Calculated properties

With r2SCAN+rVV10, we obtain for Na3WSb3Te2O18 (P321) a modulus of elasticity in shear of 60 GPa and a Young's modulus of 153 GPa. Calculations on strontium copper arsenide (SrCu4As3) (P4/mmm) with r²SCAN yield a modulus of elasticity in shear of 22 GPa and a Young's modulus of 61 GPa.